DFT results

According to r2SCAN, beryllium (P6_3/mmc) (stretched along [0001], otherwise unconstrained) has a d_min(Be–Be) at peak stress (neighbor pairs of the unstrained lattice) of 2.23 Å and a d_max(Be–Be) at peak stress over the neighbour pairs of the undeformed lattice of 2.46 Å.